DFT results

HSE06 gives O vacancy in KNa2YSi6O15 (Imma) (site 8h at 0 0.12 0.41) (remark: further charges may be stable) a (2+/0) transition level above the valence band of 3.51 eV and a (2+/0) transition level below the conduction band of 3.20 eV.